Simulation summary

Crystal  Space group  System  Functional  Binding energy of the most weakly bound O atom [eV]  Effective volume of the most weakly bound O atom [Å^3]  Change in total magnetic moment of the cell on removing one O atom [μB]
Na$_2$SrMnV$_2$O$_8$  P2$_1$/c  element: O  r2SCAN+U  5.14  -3.6  -2